DFT (r2SCAN) gives ScGaN₂ (R3̄m, no. 166) a formation energy of -1.18 eV atom⁻¹.

DFT (LDA) gives In₃Ba₂SrAsSb₂ (Amm2, no. 38) (remark: doubtful: it includes the strain energy of another functional's geometry) a formation energy of -0.71 eV atom⁻¹.

DFT-PBEsol predicts that TaGe2 (P4/nmm) has a formation energy of -0.21 eV atom⁻¹.

DFT-PBEsol predicts that Bi2AlS4Cl (C2/m) has a formation energy of -0.74 eV atom⁻¹.

RPA@r2SCAN gives ScCoCuSn (F4̄3m, no. 216) a formation energy of -0.34 eV atom⁻¹.

DFT-PBEsol gives Pb₃SSeTe (P3m1, no. 156) a formation energy of -0.47 eV atom⁻¹.

MACE-MPA-0 (machine-learned potential) gives VMnPd₆ (P4/mmm, no. 123) a formation energy of -0.27 eV atom⁻¹.

DFT (r2SCAN) predicts that Pd₅SnPb (P4/mmm, no. 123) has a formation energy of -0.37 eV atom⁻¹.

PET-OMat-S+D3(BJ) (machine-learned potential) predicts that C9H10P2 (P21) (remark: doubtful: it relaxed to a cell whose proportions differ from the given one's by over 8%) has a formation energy of 0.07 eV atom⁻¹.

N12 gives MoCo (R3̄m, no. 166) (remark: not the ground state) a formation energy of 0.25 eV atom⁻¹.

MS0 gives MgYRh₂Si₂ (P3̄m1, no. 164) a formation energy of -0.82 eV atom⁻¹.

r2SCAN+rVV10 gives FeV2TeSe5 (Cm) (remark: doubtful: it includes the strain energy of another functional's geometry) a formation energy of -0.50 eV atom⁻¹.

rev-vdW-DF2 predicts that TiNi₂Si₆ (P3̄m1, no. 164) (remark: doubtful: it includes the strain energy of another functional's geometry) has a formation energy of -0.32 eV atom⁻¹.

PET-OMAD-S (machine-learned potential) predicts that KLiZnTe₂ (I4̄m2, no. 119) has a formation energy of -0.83 eV atom⁻¹.

DFT-PBEsol gives Na₂Au₂SeS₅ (C2, no. 5) a formation energy of -0.34 eV atom⁻¹.

WC gives CrPt₅ (P4/mmm, no. 123) a formation energy of -0.11 eV atom⁻¹.